Computed values

Na2PO8Br [No. 143] / SevenNet-0 (machine-learned potential) / frequency of the lowest Γ-point optical mode (negative values denote imaginary frequencies): -58.17 cm⁻¹
Li6CdZn [No. 166] / MACE-MPA-0 (machine-learned potential) / frequency of the lowest Γ-point optical mode (negative values denote imaginary frequencies): 57.77 cm⁻¹
Sb2STe2, 2D sheet, +0.75% biaxial strain in its plane / PBEsol / frequency of the lowest Γ-point optical mode (negative values denote imaginary frequencies): 48.51 cm⁻¹
MgCdZn2S4 [Pm] / PBEsol / frequency of the lowest Γ-point optical mode (negative values denote imaginary frequencies): 47.85 cm⁻¹
CdI2 (cadmium iodide), 2D sheet, +2% biaxial strain in its plane / vdW-DF2 / frequency of the lowest Γ-point optical mode (negative values denote imaginary frequencies): 41.62 cm⁻¹
Sc2GaAlO6 [No. 146] / PBEsol / frequency of the lowest Γ-point optical mode (negative values denote imaginary frequencies): 196.3 cm⁻¹ / average high-frequency dielectric constant: 4.414 / mean long-wavelength refractive index: 2.101 / extraordinary minus ordinary refractive index: -0.060
SrCaSn2O6 [No. 123] / PBEsol / frequency of the lowest Γ-point optical mode (negative values denote imaginary frequencies): -129.4 cm⁻¹
cubic perovskite BaMoO3, +2% biaxial strain in the (110) plane / PBEsol / frequency of the lowest Γ-point optical mode (negative values denote imaginary frequencies): 118.2 cm⁻¹
CoPt4Ni3Si8 [No. 6] / PET-OMat-S (machine-learned potential) / frequency of the lowest Γ-point optical mode (negative values denote imaginary frequencies): 48.95 cm⁻¹
WZ gallium arsenide / r2SCAN / frequency of the lowest Γ-point optical mode (negative values denote imaginary frequencies): 60.33 cm⁻¹
WTe3O12 [No. 25] / rVV10 / frequency of the lowest Γ-point optical mode (negative values denote imaginary frequencies): -54.55 cm⁻¹
B2NP [R3m] / LDA / frequency of the lowest Γ-point optical mode (negative values denote imaginary frequencies): 293.5 cm⁻¹
SiTeO4 [No. 65] / PBEsol / frequency of the lowest Γ-point optical mode (negative values denote imaginary frequencies): 92.38 cm⁻¹
BaMg2Bi2 [P-3m1], -1.5% biaxial strain in the (0001) plane / PET-OMAD-S+D3(BJ) (machine-learned potential) / frequency of the lowest Γ-point optical mode (negative values denote imaginary frequencies): 56.02 cm⁻¹
YCl3 (yttrium chloride), 2D sheet, -0.75% biaxial strain in its plane / PET-OMAD-S (machine-learned potential) / frequency of the lowest Γ-point optical mode (negative values denote imaginary frequencies): 49.66 cm⁻¹
HgZnSeTe [No. 160] / PBE / frequency of the lowest Γ-point optical mode (negative values denote imaginary frequencies): 23.50 cm⁻¹